[r2SCAN+rVV10] Sc₃Se₃S (#8): E_f = -2.0 eV atom⁻¹
[DFT-r2SCAN] InIrO (#1): magnetic moment per atom = 0.0 Bohr magnetons per atom
[DFT-r2SCAN] Co₂HfAl (#225): E_f = -0.6 eV atom⁻¹
[DFT-r2SCAN] Y₂CrNiSi₄ (#59), (010) surface plane: vacuum work function = 4.0 eV
[DFT-r2SCAN] CuFe5N4 (C2/m): ρ_calc = 5.86 g/cm³, E_compound − E_competing phases = 241 meV/atom, atomization energy per atom = 4.52 eV atom⁻¹, DOS at EF = 0.44 per eV per atom
[DFT-HSE06] GeReO4 (Cmmm): theoretical energy gap = 1.9 eV
[r2SCAN+rVV10] Cu₂Mo₂Te₅ (#143): E_f = -0.2 eV atom⁻¹
[r2SCAN+U] Ca₅Cu₆O₁₂ (#13): ρ_calc = 4.58 g/cm³, E_compound − E_competing phases = 2 meV/atom
[r2SCAN+rVV10] Bi₂Ga₄O₈(O₂) (#14): volume = 12 Å3/atom
[DFT-r2SCAN] BaSrGe4 (P-3m1): volume = 27 Å3/atom
[DFT-r2SCAN] Ba₂Zn₃Se₅ (#119): volume = 26 Å3/atom
[r2SCAN+rVV10] Ti₃CTe (#63): ρ_calc = 6.19 g/cm³, E_compound − E_competing phases = 20 meV/atom, atomization energy per atom = 5.79 eV atom⁻¹, DOS at EF = 0.55 per eV per atom